Computed values

| crystal | space group | system | functional | result |
|---|---|---|---|---|
| Tm2UO6 | Immm | temperature: 300 | DFT-r2SCAN | max. principal κL (300 K, BTE, r2SCAN) 9.54 W m-1 K-1; isotopically pure average lattice thermal conductivity at 300 K (r2SCAN, BTE) 9.23 W m-1 K-1; four-phonon contribution to the total scattering rate of heat-carrying phonons at 300 K (BTE, r2SCAN) 5 %; κ-weighted median phonon MFP (r2SCAN, BTE, 300 K) 30.2 nm |
| NaSrSb | Pnma | - | r2SCAN, of the electrons alone, at long wavelengths | n_max − n_min 0.036; refractive index 2.806 |
| ZrTeI | Pmmn | - | r2SCAN+rVV10 | D_calc 6.02 g/cm^3; signed distance to the hull of all other phases (positive above) 30 meV atom⁻¹; cohesive energy per atom 4.35 eV/atom; DOS at the Fermi level 0.46 per eV per atom |
| KTe3 | Cmcm | - | DFT-PBE | formation energy per atom -0.40 eV/atom |